Calculated properties

With CHGNet 0.3.0 (machine-learned potential), we obtain for Be2RuPt (P4/mmm) (under 6 GPa pressure) (remark: without LO-TO splitting) a highest zone-center phonon of 415 cm-1.
Calculations on Ir2NiAgAl8 (C222) with PBEsol yield a density of 6.837 g/cm³, a mean distance to the nearest neighbour of 2.536 Å, a lattice constant a of 5.192 Å, a lattice constant b of 8.470 Å, a lattice constant c of 8.470 Å and a mean distance from the Ag site to its 10 nearest neighbours of 2.647 Å.
Calculations on Ru4Co (R-3m) ((0001) plane strained biaxially by +2.4%) with PBE yield a volume of 13.8 Å³/atom.
Calculations on YRe2SiC (Cmcm) ((001) plane strained biaxially by +2%) with PET-OMat-S (machine-learned potential) yield an energy relative to the unstrained cell of 11.79 meV/atom and a mean in-plane stress, positive in tension of 5.671 GPa.
Calculations on ordered ZnS0.5Se0.5 (Cm) ((100) plane strained biaxially by +0.5%) with PBEsol yield a lattice constant a of 12.84 Å, a lattice constant b of 3.904 Å, a lattice constant c of 6.763 Å, a density of 4.812 g/cm³, a mean distance to the nearest neighbour of 2.354 Å and a shortest distance from Zn to its first shell of neighbours of 2.322 Å.
With PBE+D3(BJ), we obtain for W2MoS3Se3 (Cm) a computed band gap of 0.83 eV.
Calculations on In4Al3P7 (R3m) (in the In4Ga3P7 lattice) with PBE yield a mean distance to the nearest neighbour of 2.459 Å and a mean distance from the Al site to its 4 nearest neighbours of 2.440 Å.
With r2SCAN, we obtain for GaBP2 (P-4m2) a computed band gap of 0.53 eV.
With PBE+D3(BJ), we obtain for ordered SnS0.5Se1.5 (P-3m1) (in the Mo2SSe3 lattice) (remark: doubtful) a density of states within about 0.4 eV of the Fermi level of 0.585 states/eV per atom.
With PBE0@PBE, we obtain for La4HfZr2O12 (R-3) a computed smallest direct gap of 6.737 eV.
Calculations on Ge9Si2C5 (Pm) with PET-MAD-S 1.6 (machine-learned potential) (remark: without LO-TO splitting) yield a highest zone-center phonon of 1429 cm-1.
Calculations on Mn2BiAsO6 (Cmc2_1) with PBE+U yield a magnetic moment of 0.00 μB/atom.